Calculated properties

Formula  System  Method  Remark  First-neighbour distance of the Mo atom [angstrom]
an extra Mo atom in amorphous ZrSiO4  charge +2, mean over cells' lowest sites  r2SCAN  this method missed its lab check; a learned potential made the glass  2.16